First-principles data

Formula	Symmetry	Functional	Result
TiOCl2 (titanium oxydichloride)	Immm	r2SCAN+D4	magnetization M 0.00 μ_B/atom
NbFeP (niobium iron phosphide)	Pnma	DFT-r2SCAN	pressure coefficient of the highest zone-center phonon frequency 2.98 cm⁻¹ per GPa; Gruneisen parameter of the highest-frequency Gamma-point phonon 1.81; pressure-induced shift rate of the highest-frequency Raman peak 2.98 cm⁻¹ per GPa; lowest Grüneisen coefficient of Brillouin-zone-centre vibrations with frequencies exceeding 50 cm⁻¹ 1.50; hydrostatic bulk modulus 265 GPa
Li2PtGe (lithium platinum germanide)	F-43m	DFT-r2SCAN	D_calc 8.63 g/cm3; energy relative to the most stable decomposition products -35 meV per atom; electronic density of states at the Fermi level N(EF) 0.33 per eV per atom
Na3AgSn2O6 (sodium silver tin oxide)	C2/m	DFT-r2SCAN	lattice contribution to the thermal conductivity at 300 K (directional average, single isotope per element, r2SCAN + BTE) 2.73 W/m·K; four-phonon scattering fraction for heat-carrying modes at 300 K from the Boltzmann transport equation with r2SCAN 20 %
InSe (indium monoselenide)	C2/m	DFT-r2SCAN	magnetization M 0.00 μ_B/atom
H3LiMn2O6	Cm	r2SCAN+rVV10	largest site-resolved magnetic moment 2.42 μB; μ0M 0.00 T; E(lowest non-FM order) − E(FM) -15 meV per magnetic atom
NaCaBiSe3	Cm	r2SCAN+rVV10	D_calc 5.37 g/cm3; energy relative to the most stable decomposition products 22 meV per atom; cohesive energy per atom 3.66 eV per atom
Lu2CdIn4Sn	I4/mmm	r2SCAN+rVV10, from the Fermi surface	average plasma frequency 5.33 eV